Simulation summary

formula; symmetry; case; theory; remark; formation energy [eV]
NbMoS2Se2; P-6m2; S_Mo^0, 24-atom simulation cell, with respect to the elemental phases; r2SCAN+D3(BJ); -; 4.82
LaPdZnGe2; I-4m2; La_Pd^0, 25-atom simulation cell, with respect to the elemental phases; HSE06 hybrid DFT; doubtful: it includes the strain energy of another functional's geometry; 3.68